Computed values

[Boltzmann equation in r2SCAN] brownmillerite-type dicalcium aluminate: fraction of the phonon thermal conductivity carried by interband tunneling at 300 K (r2SCAN BTE) = 16.33 %, anisotropy factor κ_lat(max)/κ_lat(min) at T = 300 K from the BTE with the r2SCAN meta-GGA = 1.34, 300 K lattice thermal conductivity (LTC) in the lowest-κ direction from r2SCAN Boltzmann transport calculations = 4.62 W/(m·K), r2SCAN Boltzmann-equation mean phonon linewidth relative to frequency at 300 K = 3.42 %, r²SCAN-calculated mean κph at 300 K = 5.4 W/(m·K)
[Boltzmann equation in r2SCAN+rVV10] BiCaLaO₆Sr (space group Pc): fraction of the phonon thermal conductivity carried by interband tunneling at 300 K (r2SCAN BTE) = 13.75 %, κL,max/κL,min (r2SCAN+vdW, 300 K) = 1.09, lowest directional κL at 300 K (r2SCAN+vdW) = 2.59 W/(m·K), mean phonon Γ/ω (r2SCAN+vdW, 300 K) = 3.2 %, BTE-calculated mean phonon thermal conductivity κph at 300 K using the r²SCAN functional = 2.69 W/(m·K)